Computed values

At the r²SCAN level, an O atom (bonded to 2 Ga and 1 Zn; 2.72 Å from the defect) at interstitial H (charge +1; as a hydroxyl; nearest metals In at 2.4 Å, In at 2.6 Å, Ga at 2.9 Å, Ga at 3.0 Å and Zn at 3.2 Å) in amorphous InGaZnO4 of low density (5.24 g/cm³) (remark: not checked against measurements; a learned potential made the glass; without the cell's charged background, about 0.2 eV higher per unit of positive charge; with the core hole its sign may differ) shows an initial-state contribution to the O 1s binding energy shift from the average over O atoms in the defect-free film of 0.07 eV and an initial-state contribution to the O 1s binding energy shift, referenced to the same atom with no defect present of 0.13 eV.